Simulation summary

## Ba₃BO₃As [P6₃/mmc], O vacancy
DD-RSH-CAM results
remark: further charges may be stable
transition level above valence band (+2/+1): 0.69 eV
transition level below conduction band (+2/+1): 2.18 eV
transition level above valence band (+1/0): 1.28 eV
transition level below conduction band (+1/0): 1.59 eV

## chalcopyrite CuBS₂, Cl dopant on a S site
HSE06 results
transition level above valence band (+1/0): 1.82 eV
transition level below conduction band (+1/0): 0.95 eV
transition level above valence band (0/-1): 2.54 eV
transition level below conduction band (0/-1): 0.22 eV